Relaxed structures from a DFT study of (benzene)(1,3-cyclohexadiene)ruthenium adsorbed on bare Co(0001)

They can include metastable forms and reference structures, such as a clean host or a free molecule. Learned potentials proposed many of the starting structures, and made any amorphous part.

A slab (C12Co64H14Ru, net moment 116.4 μB), relaxed in r2SCAN+rVV10 with the first 32 atoms held:
91
Lattice="9.8533 0 0 -4.9267 8.5332 0 0 0 27" pbc="T T F"
Co 0 1.422 5
Co 2.463 1.422 5
Co 4.927 1.422 5
Co 7.39 1.422 5
Co -1.232 3.555 5
Co 1.232 3.555 5
Co 3.695 3.555 5
Co 6.158 3.555 5
Co -2.463 5.689 5
Co 0 5.689 5
Co 2.463 5.689 5
Co 4.927 5.689 5
Co -3.695 7.822 5
Co -1.232 7.822 5
Co 1.232 7.822 5
Co 3.695 7.822 5
Co 1.232 0.711 7.001
Co 3.695 0.711 7.001
Co 6.158 0.711 7.001
Co 8.622 0.711 7.001
Co 0 2.844 7.001
Co 2.463 2.844 7.001
Co 4.927 2.844 7.001
Co 7.39 2.844 7.001
Co -1.232 4.978 7.001
Co 1.232 4.978 7.001
Co 3.695 4.978 7.001
Co 6.158 4.978 7.001
Co -2.463 7.111 7.001
Co 0 7.111 7.001
Co 2.463 7.111 7.001
Co 4.927 7.111 7.001
Co -0.04 1.455 9.021
Co 4.91 1.458 8.983
Co 7.364 1.451 9.025
Co 2.426 5.708 9.035
Co 3.668 7.852 9.023
Co 2.432 1.457 9.085
Co -1.26 3.611 9.054
Co 1.217 3.571 9.077
Co 3.641 3.559 9.061
Co 6.124 3.616 9.073
Co -0.064 5.715 9.084
Co 4.891 5.691 9.082
Co -3.704 7.836 9.059
Co -1.281 7.787 9.104
Co 1.17 7.837 9.056
Co -2.541 5.717 9.154
Co 3.767 0.698 10.922
Co 6.179 0.724 10.935
Co -0.026 2.847 10.943
Co 4.93 2.826 10.934
Co 7.403 2.852 10.935
Co 4.898 7.128 10.944
Co 2.48 7.158 10.92
Co 1.151 0.743 10.963
Co 8.597 0.731 10.97
Co 1.182 5.019 10.957
Co 3.608 5.027 10.988
Co -1.284 5.009 11.076
Co 0.064 7.157 11.141
Co 2.419 2.87 11.179
Co -2.558 7.176 11.228
Co 6.044 4.925 11.306
H 5.22 2.486 12.576
C 3.582 3.88 12.695
C 5.052 3.615 12.809
Ru 2.684 0.807 12.898
H 3.366 4.976 12.871
C -2.297 5.812 12.946
C 0.154 5.861 12.939
C -1.056 5.079 13.046
H 1.107 5.342 13.101
H 6.662 5.248 13.226
C 0.127 7.274 13.238
C 2.696 3.027 13.509
H -1.026 4.089 13.491
C -2.328 7.199 13.488
H 1.076 7.713 13.536
H 1.686 3.378 13.699
C -1.081 7.819 13.863
H -3.202 7.366 14.12
C 5.453 3.542 14.282
H 6.534 3.444 14.418
C 3.297 2.149 14.472
H 5.344 1.427 14.626
H 5.134 4.461 14.787
C 4.755 2.311 14.898
H -0.95 8.174 14.884
H 2.629 1.853 15.283
H 4.797 2.38 15.991

A slab (C12Co64H14Ru, net moment 116.7 μB), relaxed in r2SCAN+rVV10 with the first 32 atoms held:
91
Lattice="9.8533 0 0 -4.9267 8.5332 0 0 0 27" pbc="T T F"
Co 0 1.422 5
Co 2.463 1.422 5
Co 4.927 1.422 5
Co 7.39 1.422 5
Co -1.232 3.555 5
Co 1.232 3.555 5
Co 3.695 3.555 5
Co 6.158 3.555 5
Co -2.463 5.689 5
Co 0 5.689 5
Co 2.463 5.689 5
Co 4.927 5.689 5
Co -3.695 7.822 5
Co -1.232 7.822 5
Co 1.232 7.822 5
Co 3.695 7.822 5
Co 1.232 0.711 7.001
Co 3.695 0.711 7.001
Co 6.158 0.711 7.001
Co 8.622 0.711 7.001
Co 0 2.844 7.001
Co 2.463 2.844 7.001
Co 4.927 2.844 7.001
Co 7.39 2.844 7.001
Co -1.232 4.978 7.001
Co 1.232 4.978 7.001
Co 3.695 4.978 7.001
Co 6.158 4.978 7.001
Co -2.463 7.111 7.001
Co 0 7.111 7.001
Co 2.463 7.111 7.001
Co 4.927 7.111 7.001
Co 1.188 3.575 9.035
Co 3.672 3.584 9.031
Co 2.4 5.707 9.034
Co 4.865 5.744 9.022
Co 1.181 7.857 9.04
Co -0.022 1.435 9.055
Co 2.437 1.433 9.057
Co 4.89 1.439 9.065
Co 7.362 1.438 9.077
Co -1.285 3.573 9.08
Co 6.146 3.564 9.052
Co -2.48 5.735 9.086
Co -0.046 5.708 9.053
Co -3.732 7.801 9.149
Co -1.3 7.848 9.12
Co 3.674 7.838 9.077
Co 2.427 2.886 10.933
Co 6.057 5.043 10.888
Co 2.385 7.106 10.922
Co 6.123 0.711 11.043
Co 8.613 0.715 10.974
Co 1.262 0.761 10.994
Co -0.009 2.884 10.954
Co 4.876 2.911 10.969
Co 1.189 4.986 10.978
Co 3.633 5.009 10.957
Co -0.037 7.097 10.972
Co 3.738 0.755 11.054
Co 7.415 2.847 11.123
Co -1.263 5.012 11.051
Co 4.813 7.108 11.191
Co -2.467 7.143 11.287
C 5.252 1.683 12.717
H 5.07 2.817 12.655
C 6.753 1.558 12.782
H 1.661 0.903 12.92
C -3.543 8.359 12.932
Ru 6.936 4.709 12.988
C 4.895 8.058 13.02
H 9.132 0.362 13.146
H 7.064 0.594 13.213
C 4.523 6.751 13.42
C -2.581 7.465 13.505
C 7.38 2.67 13.558
H 3.47 6.531 13.57
H -1.57 7.822 13.653
H -1.404 2.582 13.75
C 4.7 1.465 14.12
H 3.609 1.409 14.168
C 5.473 5.939 14.154
C -3.036 6.376 14.318
H 5.104 0.535 14.534
C 6.551 3.252 14.579
H 4.4 3.466 14.815
C 5.171 2.698 14.944
H 5.039 5.292 14.903
H -2.455 6.094 15.191
H 7.09 3.653 15.437
H 5.166 2.448 16.011
